Computed values

Measurements on GaP (F-43m) find an electron mass of 0.35 m_e (zincblende, X minimum). When GaP is calculated with RPBE+D3 (remark: doubtful), the conduction-band effective mass is 0.11 m_e.

We ran DFT (PBEsol) on cubic AuCs (Pm3̄m) (-2.4% equibiaxial strain in (110)) and found that its orientationally averaged effective hole mass (harmonic average) is 0.120 m_e, its G_VRH is 8.78 GPa, its VRH Young's modulus is 22.67 GPa, its elastic strain energy is 4.765 meV per atom and its mean in-plane stress σ∥ (positive = tensile) is -0.916 GPa.

Experimentally, OSr (Fm-3m) has a band gap of 5.8 eV. We ran PW91 on B1 OSr and found that its calculated energy gap is 3.32 eV.

We ran r2SCAN meta-GGA on BaCO3 (R3m) (+1.5% uniaxial strain along [0001]) and found that its orientationally averaged effective hole mass (harmonic average) is 2.593 m_e.

When tetragonal HfN₄W₂Zr (I4̄m2) (using the HfZrTi₂N₄ cell parameters) is calculated with r2SCAN meta-GGA, the mean NN distance is 2.184 Å and the W-site bond length averaged over the 6 nearest neighbours is 2.200 Å.

We ran SevenNet-l3i5 (machine-learned potential) on tetragonal Al₆WZr (P4/mmm) and found that its elastic stiffness constant C44 is 62.15 GPa, its Poisson's ratio (Voigt–Reuss–Hill average) is 0.347, its longitudinal sound velocity vl (polycrystalline) is 5.767 km/s, its polycrystalline shear wave velocity is 2.789 km/s and its θD from elastic constants is 369.1 K.

We ran DFT (PBEsol) on rhombohedral BiRbS₂ (R3̄m) and found that its heat of formation is -0.81 eV per atom.

Experiment gives MgO (rocksalt, Fm-3m) at ambient pressure a band gap of 7.67 eV (direct). We ran GLLB-SC on MgO (9 GPa) and found that its calculated energy gap is 8.82 eV.